Palladium replacing cobalt in Ir7Co (space group No. 225) (1/4 substitution) was studied in r2SCAN, where its substitutional energy equals 0.69 eV.

Germanium replacing silicon (next to 9 Si, 4 Ti and 1 W) in Ti3WSi8 (space group No. 21) (1/16 substitution) was studied in SOGGA (remark: doubtful: it includes the strain energy of another functional's geometry), where its substitutional energy equals 0.50 eV.